First-principles data

crystal  system  theory  remark  result
bare W(110) surface  one impact of a neutral 25 eV Ar atom, incident along the normal, aimed at a point 0.1 Å from the middle of the widest gap between the top atoms, on a line that passes 1.57 Å from W at the top and 1.73 Å from W at the top, slab at 0 K  r2SCAN molecular dynamics  one trajectory, not a mean  kinetic energy of the atoms that stay (at the run's end, after 429 fs) 6.61 eV; gain in potential energy (at the run's end, after 429 fs) 6.80 eV; energy carried off by the damping that stands for the surrounding solid (at the run's end, after 429 fs) 6.78 eV
bare monoclinic HfO2(-111)  one impact of a neutral 15 eV Ar atom, incident along the normal, aimed at a point 0.1 Å from the highest atom, which is O, on a line that passes 0.10 Å from O at the top and 1.82 Å from Hf 0.9 Å below the top, slab at 0 K  r2SCAN molecular dynamics  one trajectory, not a mean  kinetic energy of the atoms that stay (at the run's end, after 229 fs) 5.66 eV; gain in potential energy (at the run's end, after 229 fs) 6.79 eV; energy carried off by the damping that stands for the surrounding solid (at the run's end, after 229 fs) 1.56 eV
graphite(0001)  one impact of a neutral 5 eV Ar atom, incident at 60° from the normal, on a line that passes 1.62 Å from C at the top and 0.99 Å from C at the top, slab at 0 K  r2SCAN molecular dynamics  the total energy wasn't well conserved; the error in the total energy is over a tenth of the energy lost; one trajectory, not a mean  kinetic energy of the atoms that stay (at the run's end, after 239 fs) 1.00 eV; gain in potential energy (at the run's end, after 239 fs) 0.10 eV; energy carried off by the damping that stands for the surrounding solid (at the run's end, after 239 fs) 0.35 eV
bare Pt(111) surface  one impact of a neutral 14.3 eV Xe atom, incidence angle 45° from the surface normal, impact parameters 1.40 and 1.12 Å to two top-layer Pt atoms, slab at 0 K  r2SCAN molecular dynamics  one trajectory, not a mean  kinetic energy of the atoms that stay (at the run's end, after 332 fs) 2.98 eV; gain in potential energy (at the run's end, after 332 fs) 2.35 eV; energy carried off by the damping that stands for the surrounding solid (at the run's end, after 332 fs) 1.96 eV